anti-Ruddlesden–Popper Ba4As2O
functional: r²SCAN
calculated Kane energy parameter of the lowest vertical band-to-band transition: 2.31 eV

tetragonal RbCaF3
functional: HSE06
ΔHf: -3.57 eV/atom

NaAsS2 (space group P21/c)
functional: r2SCAN+rVV10
electric field gradient Vzz at the As site: -19.70 10²¹ V/m²
field-gradient asymmetry (Vxx − Vyy)/Vzz at the As nucleus: 0.53
⁷⁵As NQR frequency: 77.5 MHz
⁷⁵As quadrupole coupling constant: 148.2 MHz

CaZnAs4 (space group I41/a)
functional: r²SCAN
magnetic moment: 0.00 μB/atom

RbScOF2 (space group P4/mmm)
functional: r²SCAN
high-frequency dielectric constant: 2.99
frequency of the lowest-lying optical mode: 131 cm^-1
highest phonon frequency at Γ with the non-analytical term correction: 760 cm^-1
maximum principal refractive index n_max: 1.93
largest principal value of Z*(Sc): 6.05 e

K2SnS3 (space group Cmc21)
functional: r2SCAN+rVV10
density: 2.82 g cm⁻³
energy relative to competing phases: 32 meV per atom
cohesive energy Ec: 3.49 eV/atom

Ca3C3O (space group P4/mmm)
functional: r²SCAN
calculated direct gap Eg^dir: 0.93 eV

BeH2 (space group I-42d)
functional: HSE06
calculated direct gap Eg^dir: 7.09 eV

NdRu2Rh2B4 (space group P-4)
functional: PBEsol
remark: 4f moments left out
magnetic moment: 0.00 μB/atom

GeBrCl (space group Pnma)
functional: r2SCAN+rVV10
ΔHf: -0.73 eV/atom

Ca3GaN (space group Pm-3m), compare: mixture
functional: RPBE
volume V from the Hammer–Hansen–Nørskov functional (RPBE): 24.11 Å^3/atom
energy of formation E_f at the RPBE level: -0.515 eV/atom

Pb(BF4)F (space group Cm)
functional: r²SCAN
remark: without LO-TO splitting
highest Γ-point phonon frequency: 1091 cm^-1

KCaBi (space group P4/nmm)
functional: r²SCAN
high-frequency dielectric constant: 6.15

spinel CdIn2S4
functional: G0W0@r2SCAN (with r2SCAN's spin-orbit coupling added)
calculated Eg^dir (G0W0+SOC): 2.54 eV
calculated difference between the direct and fundamental band gaps (G0W0+SOC): 0.13 eV

SnPBr (space group P3m1)
functional: r2SCAN+rVV10 with independent particles and r2SCAN+rVV10's gap
IPA optical dielectric constant: 7.26
spread of the absorption onset energy E_onset between polarisations: 0.53 eV

PdBe12 (space group I4/mmm)
functional: r²SCAN
ΔHf: -0.06 eV/atom

RuIrBe2 (space group Fm-3m)
functional: PBEsol with the coupling to phonons
Sommerfeld coefficient: 11.47 mJ/(mol K²)

CuZn(CN)3 (space group Ima2)
functional: r²SCAN
static k value: 2.8

AlOCl (space group Pca21)
functional: r2SCAN+D4
lowest optical phonon frequency at Γ: 41 cm^-1
highest phonon frequency at Γ with the non-analytical term correction: 848 cm^-1
smallest principal static dielectric constant: 3.64

PbSn(BO3)2 (space group R-3)
functional: r²SCAN
effective hole mass mh* along the direction of largest mass: 2.35 m0
separation ΔE between the top valence band and the next lower band at the hole band edge: 0.98 eV
closest approach in energy of the next band to the lowest conduction band in the vicinity of the CBM: 1.59 eV
closest approach in energy of the top valence band to the next lower band around the VBM: 0.62 eV

Na2NiO3 (space group C2/m)
functional: r2SCAN+U
magnetic moment: 0.00 μB/atom

CsPoF5 (space group P4mm)
functional: r²SCAN
density: 4.35 g cm⁻³
cohesive energy Ec: 3.58 eV/atom

Li2GeTeO6 (space group R3)
functional: r²SCAN
high-frequency dielectric constant: 3.32
frequency of the lowest-lying optical mode: 170 cm^-1
highest phonon frequency at Γ with the non-analytical term correction: 758 cm^-1
ν(Li) for oscillation in unison with its own images: 335 cm^-1

Cu3CdSeI3 (space group P-3m1)
functional: r2SCAN+D4
average volume per atom: 27.3 Å^3/atom

LaY2B6C3 (space group R-3m)
functional: linear response in r2SCAN
electron-phonon interaction constant λ: 0.46

NaBrF4 (space group I4/mcm)
functional: r²SCAN
highest Γ-point phonon frequency without LO–TO splitting: 515 cm^-1
position of the strongest Raman peak between 120 and 400 cm⁻¹: 125 cm^-1
absolute Raman efficiency of the dominant line in the 120–400 cm⁻¹ window: 93.2 10⁻⁹ per cm and steradian
total Raman dS/dΩ (non-LO modes, 120–400 cm⁻¹): 155.5 10⁻⁹ per cm and steradian
area of the dominant Raman band in the 120–400 cm⁻¹ window normalised to the whole-spectrum area: 13 %

HfSnS3 (space group Cmc21)
functional: r2SCAN+rVV10
electron effective mass for density of states calculations: 2.89 m0
lightest principal electron mass: 0.37 m0
electron effective mass in the heaviest direction: 5.02 m0
energy of the next band above the CBM at the same k-point, relative to the CBM: 0.12 eV
hole density-of-states effective mass: 1.87 m0
effective hole mass mh* along the direction of smallest mass: 0.69 m0

Li5NiN2 (space group Pmmm)
functional: r²SCAN
remark: the magnetic order is undecided
magnetic moment: 0.12 μB/atom

NaAu4Hg (space group F-43m)
functional: r²SCAN
logarithmic average phonon frequency ω_log in r2SCAN: 5.0 meV
clean-limit London penetration depth (r2SCAN): 56 nm
intrinsic coherence length ξ0 from r²SCAN: 2029 nm
twice the first moment of the Eliashberg function α²F(ω) in r2SCAN: 22 meV²

HfBeZn (space group P63/mmc)
functional: r²SCAN
average volume per atom: 14.8 Å^3/atom

KNaO (space group P4/nmm)
functional: r2SCAN, of the electrons alone, at long wavelengths
birefringence: 0.030
index of refraction: 1.703

Ag2WO4 (space group P1), gap: HSE06, wavelength: 589, thickness: 500
functional: an independent-particle absorption spectrum (r2SCAN, shifted to HSE06's gap)
calculated optical absorption edge minus bandgap: 0.70 eV
RI at 589 nm: 2.25
birefringence (λ = 589 nm): 0.055